Measurements on unstrained MgAl2O4 (Fd-3m) find a refractive index of 1.72 (mean index). HSE06+BSE predicts that MgAl2O4 spinel (biaxially strained by -1.5% in the (110) plane, cell otherwise fixed) has a refractive index at λ = 589 nm from the Bethe–Salpeter equation of 1.798.
G0W0+BSE predicts that In2Ge2O7 (C2/m) (at 9 GPa) has a refractive index at λ = 589 nm from the Bethe–Salpeter equation of 1.869.
HSE06+BSE predicts that In2Si2O7 (C2/m) (-0.8% uniaxial strain along [001]) has a refractive index at λ = 589 nm from the Bethe–Salpeter equation of 1.891.
G0W0+BSE predicts that GaBN2 (R3m, no. 160) has a refractive index at λ = 589 nm from the Bethe–Salpeter equation of 2.318.
HSE06+BSE predicts that SrHOI (C2/m, no. 12) has a refractive index at λ = 589 nm from the Bethe–Salpeter equation of 2.010.
HSE06+BSE predicts that Pb2Zr3O8 (C2/m) (+1.5% biaxial strain in the (010) plane, other dimensions held) has a refractive index at λ = 589 nm from the Bethe–Salpeter equation of 2.285.
G0W0+BSE predicts that Li2CaPH (Cmcm) has a refractive index at λ = 589 nm from the Bethe–Salpeter equation of 2.776.
HSE06+BSE predicts that Y3ScO6 (R-3, no. 148) (uniaxial strain ∥ [0001]: +1.5%) has a refractive index at λ = 589 nm from the Bethe–Salpeter equation of 2.059.
HSE06+BSE gives MgAlInSiO6 (R3, no. 146) a refractive index at λ = 589 nm from the Bethe–Salpeter equation of 1.917.
HSE06+BSE predicts that LaYO3 (P-6m2, no. 187) ((0001) in-plane biaxial strain of +0.8%) has a refractive index at λ = 589 nm from the Bethe–Salpeter equation of 1.929.
G0W0+BSE gives C8H4N2 (P2_1/c, no. 14) (at p = 4.5 GPa) a refractive index at λ = 589 nm from the Bethe–Salpeter equation of 1.959.
In experiments on unstrained GeO2 (quartz, P3121), the refractive index is 1.735. HSE06+BSE gives α-PbO2-type GeO2 (Pbcn, no. 60) ((010) in-plane biaxial strain of -3%) a refractive index at λ = 589 nm from the Bethe–Salpeter equation of 1.964.
When unstrained BaSiO3 (P212121) is measured, the refractive index is 1.67. HSE06+BSE gives BaSiO3 (R-3m) (-1.5% biaxial strain in the (0001) plane) a refractive index at λ = 589 nm from the Bethe–Salpeter equation of 1.974.
HSE06+BSE gives CaLu2O4 (Fd-3m, no. 227) a refractive index at λ = 589 nm from the Bethe–Salpeter equation of 1.993.
HSE06+BSE gives MgAl2Se4 (Aem2) a refractive index at λ = 589 nm from the Bethe–Salpeter equation of 2.573.
HSE06+BSE predicts that Pb2AlNbO6 (Fm-3m, no. 225) has a refractive index at λ = 589 nm from the Bethe–Salpeter equation of 2.628.